Calculated properties

According to ωB97X-D3(BJ), gaseous RuCpH(CO)⁺ (doublet, cation of: carbonyl(cyclopentadienyl)hydridoruthenium) has a Hirshfeld charge on the Ru atom of 0.52 e, a Hirshfeld charge on the cyclopentadienyl ligand of 0.40 e, a Hirshfeld charge on the lone H on the central Ru of -0.02 e, a Hirshfeld charge on the carbonyl ligand of 0.10 e, a Hirshfeld spin population on the Ru atom of 0.77 and a Hirshfeld spin population on the cyclopentadienyl ligand of 0.15.
According to r²SCAN, an O vacancy (charge +1; the missing O was bonded to 4 In; nearest metals In at 2.1 Å, In at 2.3 Å, In at 2.4 Å, In at 2.4 Å and Zn at 3.3 Å) in amorphous indium zinc oxide with an atomic In:Zn ratio of 1:1 (remark: not checked against measurements; a learned potential made the glass; it may ionize in a larger cell; this form is never the stable one in HSE06) has a standard deviation of the whole ESR pattern from In, Ga and H hyperfine splittings of 195.8 mT, a standard deviation of the whole ESR pattern from In, Ga and H hyperfine splittings (without the nucleus that adds most) of 70.3 mT and a participation ratio of the spin (as a share of a cell of about 160 atoms) of 0.132.
According to PBEsol ΔSCF on r2SCAN+rVV10 geometries, an O atom (in C5H7O2; bonded to C, and to Hf of the surface; accepting an H bond from O; one of 2 alike) of reacted acetylacetone (enol) (split into C5H7O2 (on Hf) and H (on O)) on OH-terminated m-HfO$_{2}$(-111) (terminal OH: 2.3 nm⁻², bridging OH: 2.3 nm⁻²) (0.76 nm⁻² coverage) (remark: not checked against measurements; other products may be lower) has a core-level O 1s binding-energy shift (relative to O bonded to C in gaseous Hacac) of -0.52 eV.
According to RPBE//rev-vdW-DF2, the reaction 56/9 Al3Sc(s) + Sc(Me-amd)Cp2(g) → 14/3 Al4C3(s) + 47/9 ScH2(s) + 2 ScN(s) + 77/18 H2(g) (Me-amd: N,N'-dimethylacetamidinate) (remark: this method missed its lab check, putting depositions too far uphill) has an electronic reaction energy of -3.13 eV, a reaction free energy with each gas at 1 bar (200 °C) of -5.57 eV, a reaction free energy with each gas at 1 bar (300 °C) of -5.62 eV and a reaction free energy with each gas at 1 bar (400 °C) of -5.68 eV.
At the harmonic transition-state theory on RPBE//rev-vdW-DF2 level, the reaction Ti(CH3)* + H* → Ti* + CH4* on Al-terminated γ-TiAl(110) (remark: may include the slab's own magnetism; the saddle is only one stage's, and another may be higher; DFT didn't follow the whole path) shows a log10 of the forward rate constant in s⁻¹ (200 °C, per site at unit coverages) of 6.2, a log10 of the forward rate constant in s⁻¹ (300 °C, per site at unit coverages) of 7.5 and a log10 of the forward rate constant in s⁻¹ (400 °C, per site at unit coverages) of 8.5.
At the LDA level, non-polar orthorhombic (Pbcn) HfO2 with Si on 6.25% of the cation sites, with the dopants filling adjacent cation planes in turn, normal to the polar phase's b axis (supercell of Hf$_{30}$Si$_{2}$O$_{64}$, σ$_{ij}$ = 0 for all components) (remark: not checked against measurements) shows an energy relative to the polar Pca21 phase of 75.6 meV per formula unit.
According to r2SCAN + T-matrix and Boltzmann transport, a substitutional zirconium impurity in Ge (RTA at T = 300 K, 1×10²⁰ cm⁻³ neutral defects, Zr displaced from the lattice site after relaxation) (remark: this method missed its lab check) has a phonon frequency (below which 50% of the heat is carried) of 0.93 THz and a phonon mean free path (below which 50% of the heat is carried) of 840 nm.
According to RPBE//rev-vdW-DF2, F transfer from adsorbed Al(CH$_{3}$CH(CH$_{2}$)CH$_{3}$)2F to the Al-terminated Al$_{3}$Ta(110) surface to leave adsorbed Al(CH$_{3}$CH(CH$_{2}$)CH$_{3}$)2 (remark: the top lies below the separated reactants or products) has an activation barrier from the adsorbed reactant of 0.62 eV and an energy of the transition state relative to the gas-phase reactant of 0.13 eV.